Q: What does r²SCAN give for a Ga atom (bonded to 4 O; 3.80 Å from the defect) at an O vacancy with one H 2.0 Å away (charge -1; as H on metal; the missing O was bonded to 1 In and 2 Ga; the metals nearest to the vacant site are In at 1.5 Å, Ga at 2.0 Å, Ga at 2.6 Å, Zn at 3.3 Å and Ga at 3.4 Å) in amorphous indium gallium zinc oxide with an atomic ratio of In:Ga:Zn = 2:3:1 (remark: not checked against measurements; a learned potential made the glass; it may ionize in a larger cell; metals trap two of the electrons, and in HSE06 such forms are almost never as stable as charge +1; without the cell's charged background, about 0.2 eV higher per unit of positive charge; with the core hole its sign may differ)?
A: The initial-state ΔBE(Ga 1s) vs. the Ga mean in the defect-free film is 0.23 eV and the change in the atom's initial-state Ga 1s binding energy on introducing the defect is 0.04 eV.

Task: estimate the r²SCAN result for a Ga atom (bonded to 4 O; 3.36 Å from the defect) at interstitial H (charge -1; as H on metal; nearest metals Zn at 1.6 Å, Zn at 1.8 Å, Ga at 3.1 Å, Ga at 3.2 Å and Zn at 3.3 Å) in amorphous gallium-zinc oxide (1:1 Ga:Zn) (remark: not checked against measurements; a learned potential made the glass; usually not the lowest form at this charge; without the cell's charged background, about 0.2 eV higher per unit of positive charge; with the core hole its sign may differ).
Answer: initial-state ΔBE(Ga 1s) vs. the Ga mean in the defect-free film -0.27 eV and change in the atom's initial-state Ga 1s binding energy on introducing the defect 0.04 eV

Q: What does r²SCAN give for a Ga atom (bonded to 4 O; to 5 O without the defect; 2.97 Å from the defect) at interstitial H (charge -1; as H on metal; nearest metals Zn at 1.7 Å, Zn at 1.7 Å, Ga at 2.6 Å, Ga at 3.0 Å and Zn at 3.6 Å) in amorphous indium gallium zinc oxide with an atomic ratio of In:Ga:Zn = 1:3:2 (remark: not checked against measurements; a learned potential made the glass; usually not the lowest form at this charge; without the cell's charged background, about 0.2 eV higher per unit of positive charge; with the core hole its sign may differ)?
A: The initial-state ΔBE(Ga 1s) vs. the Ga mean in the defect-free film is -0.23 eV and the change in the atom's initial-state Ga 1s binding energy on introducing the defect is 0.07 eV.

Task: estimate the r²SCAN result for a Ga atom (bonded to 4 O; 3.27 Å from the defect) at an O vacancy (charge 0; the missing O was bonded to 3 Ga; nearest metals Ga at 1.6 Å, Ga at 1.8 Å, Ga at 2.1 Å, Ga at 3.1 Å and Ga at 3.3 Å) in amorphous Ga2O3 (remark: not checked against measurements; a learned potential made the glass; with the core hole its sign may differ).
Answer: initial-state ΔBE(Ga 1s) vs. the Ga mean in the defect-free film 0.31 eV and change in the atom's initial-state Ga 1s binding energy on introducing the defect 0.01 eV

Task: estimate the r²SCAN result for a Ga atom (bonded to 5 O; 4.00 Å from the defect) at interstitial H (charge +1; as a hydroxyl; nearest metals Ga at 2.4 Å, Ga at 2.4 Å, Ga at 2.8 Å, Ga at 3.0 Å and Ga at 3.1 Å) in amorphous gallium-zinc oxide (5:1 Ga:Zn) (remark: not checked against measurements; a learned potential made the glass; without the cell's charged background, about 0.2 eV higher per unit of positive charge; with the core hole its sign may differ).
Answer: initial-state ΔBE(Ga 1s) vs. the Ga mean in the defect-free film -0.08 eV and change in the atom's initial-state Ga 1s binding energy on introducing the defect 0.13 eV

Task: estimate the r²SCAN result for a Ga atom (bonded to 5 O; 3.55 Å from the defect) at an O vacancy holding one H (charge +1; as H on metal; the missing O was bonded to 2 Ga and 2 Zn; nearest metals Zn at 1.9 Å, Ga at 1.9 Å, Zn at 2.4 Å, Ga at 2.4 Å and Zn at 3.4 Å) in amorphous gallium-zinc oxide (2:1 Ga:Zn) (remark: not checked against measurements; a learned potential made the glass; without the cell's charged background, about 0.2 eV higher per unit of positive charge; with the core hole its sign may differ).
Answer: initial-state ΔBE(Ga 1s) vs. the Ga mean in the defect-free film -0.18 eV and change in the atom's initial-state Ga 1s binding energy on introducing the defect 0.16 eV

Q: What does r²SCAN give for a Ga atom (bonded to 5 O; 3.97 Å from the defect) at an O vacancy holding one H (charge +1; as H on metal; the missing O was bonded to 2 In and 2 Ga; nearest metals Ga at 1.8 Å, In at 2.2 Å, Ga at 2.3 Å, In at 2.4 Å and Ga at 3.4 Å) in amorphous indium-gallium oxide (2:1 In:Ga) (remark: not checked against measurements; a learned potential made the glass; the structure isn't a minimum in HSE06; without the cell's charged background, about 0.2 eV higher per unit of positive charge; with the core hole its sign may differ)?
A: The initial-state ΔBE(Ga 1s) vs. the Ga mean in the defect-free film is -0.17 eV and the change in the atom's initial-state Ga 1s binding energy on introducing the defect is -0.04 eV.

Task: estimate the r²SCAN result for a Ga atom (bonded to 4 O; 3.94 Å from the defect) at an O vacancy holding one H (charge +1; as H on metal; the missing O was bonded to 2 In and 1 Zn; nearest metals In at 2.0 Å, Zn at 2.1 Å, In at 2.1 Å, Zn at 2.9 Å and Ga at 3.6 Å) in amorphous indium gallium zinc oxide with an atomic ratio of In:Ga:Zn = 2:1:2 (remark: not checked against measurements; a learned potential made the glass; without the cell's charged background, about 0.2 eV higher per unit of positive charge; with the core hole its sign may differ).
Answer: initial-state ΔBE(Ga 1s) vs. the Ga mean in the defect-free film -0.02 eV and change in the atom's initial-state Ga 1s binding energy on introducing the defect 0.07 eV

Task: estimate the r²SCAN result for a Ga atom (bonded to 4 O; to 6 O without the defect; 2.00 Å from the defect) at an O vacancy (charge 0; the missing O was bonded to 3 Ga; nearest metals Ga at 1.4 Å, Ga at 1.7 Å, Ga at 2.0 Å, Ga at 3.3 Å and Ga at 3.7 Å) in amorphous indium gallium zinc oxide with an atomic ratio of In:Ga:Zn = 1:4:1 (remark: not checked against measurements; a learned potential made the glass; includes a lasting rearrangement of the glass; with the core hole its sign may differ).
Answer: initial-state ΔBE(Ga 1s) vs. the Ga mean in the defect-free film 0.43 eV and change in the atom's initial-state Ga 1s binding energy on introducing the defect 0.60 eV

Task: estimate the r²SCAN result for a Ga atom (bonded to 4 O; 3.29 Å from the defect) at an O vacancy (charge +2; the missing O was bonded to 2 Ga and 1 Zn; nearest metals Zn at 2.3 Å, Ga at 2.9 Å, Ga at 2.9 Å, Zn at 3.0 Å and Zn at 3.2 Å) in amorphous gallium-zinc oxide (1:5 Ga:Zn) (remark: not checked against measurements; a learned potential made the glass; includes a lasting rearrangement of the glass; without the cell's charged background, about 0.2 eV higher per unit of positive charge; with the core hole its sign may differ).
Answer: initial-state ΔBE(Ga 1s) vs. the Ga mean in the defect-free film 0.22 eV and change in the atom's initial-state Ga 1s binding energy on introducing the defect 0.20 eV

Task: estimate the r²SCAN result for a Ga atom (bonded to 4 O; to 5 O without the defect; 2.32 Å from the defect) at an O vacancy (charge +2; the missing O was bonded to 1 In and 3 Ga; nearest metals In at 2.0 Å, Ga at 2.3 Å, Ga at 2.3 Å, Ga at 2.6 Å and Ga at 3.4 Å) in amorphous In-Ga-Zn oxide (In:Ga:Zn = 1:2:1) (remark: not checked against measurements; a learned potential made the glass; includes a lasting rearrangement of the glass; without the cell's charged background, about 0.2 eV higher per unit of positive charge; with the core hole its sign may differ).
Answer: initial-state ΔBE(Ga 1s) vs. the Ga mean in the defect-free film 0.29 eV and change in the atom's initial-state Ga 1s binding energy on introducing the defect 0.08 eV

Task: estimate the r²SCAN result for a Ga atom (with a share of the trapped electrons; neighbours O at 1.89, 1.93 and 1.93 Å; nearest metal Zn at 2.51 Å; 1.71 Å from the defect) at an O vacancy (charge 0; the missing O was bonded to 1 Ga and 3 Zn; nearest metals Zn at 1.6 Å, Ga at 1.7 Å, Zn at 2.3 Å, Zn at 2.5 Å and In at 3.2 Å) in amorphous indium gallium zinc oxide with an atomic ratio of In:Ga:Zn = 3:2:1 (remark: not checked against measurements; a learned potential made the glass; with the core hole its sign may differ).
Answer: initial-state ΔBE(Ga 1s) vs. the Ga mean in the defect-free film -0.12 eV and change in the atom's initial-state Ga 1s binding energy on introducing the defect -0.07 eV